- PbSe (Cmcm): DFT-LDA calculated energy gap 0.6 eV; vs lab value: PbSe (Fm-3m): band gap 0.27 eV (approximate)